DFT results

CaYCuTe2Se [Cmcm] by r2SCAN+rVV10 → Y 4d orbital occupancy per atom 2.0, Cu 3d orbital occupancy per atom 9.8, DOS-weighted average of E − E_VBM over occupied Cu 3d states -2.31 eV, Te 5s orbital occupancy per atom 1.8, DOS-weighted average of E − E_VBM over occupied Te 5s states -11.10 eV, Te 5p orbital occupancy per atom 4.9
C12H10O4S2 [P-1, no. 2] by r2SCAN+rVV10 → S 3p orbital occupancy per atom 3.7, DOS-weighted average of E − E_VBM over occupied S 3p states -3.76 eV
Ni2TaIn [P4/mmm, no. 123] by r2SCAN → In 5p orbital occupancy per atom 2.5, band center ε_5p − EF of occupied In states -4.00 eV
C4H10TeS2Br4 [P1, no. 1] by r2SCAN+rVV10 → S 3p orbital occupancy per atom 4.0, Br 4p orbital occupancy per atom 5.4, DOS-weighted average of E − E_VBM over occupied Br 4p states -1.60 eV
TlHgO [C2/m, no. 12] by r2SCAN+rVV10 → Tl 6s orbital occupancy per atom 1.6, DOS-weighted average of E − E_VBM over occupied Tl 6s states -4.07 eV, Tl 6p orbital occupancy per atom 1.1, DOS-weighted average of E − E_VBM over occupied Tl 6p states -3.24 eV, Hg 5d orbital occupancy per atom 9.8, DOS-weighted average of E − E_VBM over occupied Hg 5d states -6.92 eV
LaCe3Ac4N8 [R-3m, no. 166] by r2SCAN → Ce 4f orbital occupancy per atom 1.0, band center ε_4f − EF of occupied Ce states -0.90 eV, Ac 6d orbital occupancy per atom 1.4, band center ε_6d − EF of occupied Ac states -2.39 eV, Ac 5f orbital occupancy per atom 0.3, band center ε_5f − EF of occupied Ac states -2.39 eV
Rb2NiPd2O6 [C2/m, no. 12] by r2SCAN+U → Rb 4p orbital occupancy per atom 5.9, DOS-weighted average of E − E_VBM over occupied Rb 4p states -10.37 eV, Ni 3d orbital occupancy per atom 8.2, DOS-weighted average of E − E_VBM over occupied Ni 3d states -2.38 eV, Pd 4d orbital occupancy per atom 7.9, DOS-weighted average of E − E_VBM over occupied Pd 4d states -3.61 eV
K2AgBi [Cmcm, no. 63] by r2SCAN+rVV10 → Bi 6p orbital occupancy per atom 4.5, DOS-weighted average of E − E_VBM over occupied Bi 6p states -0.88 eV
Ca2RhPd3As4 [P-4m2, no. 115] by r2SCAN → As 4p orbital occupancy per atom 3.8, band center ε_4p − EF of occupied As states -3.96 eV
HfZrNiSi2 [C2/m, no. 12] by r2SCAN → Si 3p orbital occupancy per atom 3.0, band center ε_3p − EF of occupied Si states -3.73 eV
Tm4Zn5Ge6 [Cmc21] by r2SCAN → Ge 4p orbital occupancy per atom 3.5, band center ε_4p − EF of occupied Ge states -3.23 eV
Ti3O(PO4)3 [P21/m, no. 11] by r2SCAN+U → Ti 3d orbital occupancy per atom 2.0, DOS-weighted average of E − E_VBM over occupied Ti 3d states -5.03 eV, P 3p orbital occupancy per atom 1.0, DOS-weighted average of E − E_VBM over occupied P 3p states -7.39 eV, O 2p orbital occupancy per atom 5.0, DOS-weighted average of E − E_VBM over occupied O 2p states -5.05 eV